DFT results

TaN$_2$F$_4$ (P$\bar{1}$), +1.5% uniaxial strain parallel to [001] by DFT (LDA) → computed VBM–CBM gap 0.00 eV
ZnTe (P6$_4$22), +1.5% uniaxial strain parallel to [0001] by hybrid DFT (HSE06) → lowest zone-centre optic mode frequency (negative when imaginary) 50.77 cm-1
GaSn$_3$C$_3$N (Pm) by B3PW91 → computed VBM–CBM gap 1.73 eV
CaSnSe$_2$ (R$\bar{3}$m) by hybrid DFT (HSE06) → computed smallest direct gap 1.482 eV, hole effective mass (harmonic mean over directions) 0.281 m_0